cubic Cs2KAuF6 [Fm-3m] was studied in MACE-MPA-0 (machine-learned potential), where its V/N equals 21.4 Å3/atom.
Within HSE, tetragonal LaAg2Al2 [I4/mmm] (biaxially strained by +0.75% in the (110) plane) is found to have a V/N of 21.8 Å3/atom.